First-principles data

* substrate-free film of 5 cation planes cleaved parallel to (111) from a rhombohedral HfO₂ crystal (R3), indexed on a 5.1 × 5.1 × 5.1 Å cell, 1×2 cell, with 1 × (O²⁻ added on the positive face and O²⁻ taken off on the negative face) per 88 Å² cell, faces named by its polarization as cut: r2SCAN+rVV10 (remark: not checked against measurements; the film left that phase as it relaxed, and what it became depends on the search) average bond length in cation layer 1 from the positive polar surface 2.111 Å, average bond length in cation layer 2 from the positive polar surface 2.127 Å, average bond length in cation layer 3 from the positive polar surface 2.124 Å, average bond length in cation layer 4 from the positive polar surface 2.124 Å, average bond length in cation layer 5 from the positive polar surface 2.101 Å
* Pca2_1 ZrO₂ (111) slab in vacuum (3 cation layers), polar c axis, 1 O²⁻ moved from the negative face to the positive face per 1×2 surface supercell of 92 Å²: r2SCAN+rVV10 (remark: not checked against measurements) average bond length in cation layer 1 from the positive polar surface 2.113 Å, average bond length in cation layer 2 from the positive polar surface 2.145 Å, average bond length in cation layer 3 from the positive polar surface 2.117 Å
* unsupported 6-cation-layer Hf₀.₅Zr₀.₅O₂ (001) slab cleaved from the monoclinic P21/c phase, alternating Hf/Zr planes, (1×2) surface cell, no adsorbates: r2SCAN+rVV10 (remark: not checked against measurements) average bond length in cation layer 1 from the surface (averaged over both surfaces) 2.046 Å, average bond length in cation layer 2 from the surface (averaged over both surfaces) 2.130 Å, average bond length in cation layer 3 from the surface (averaged over both surfaces) 2.132 Å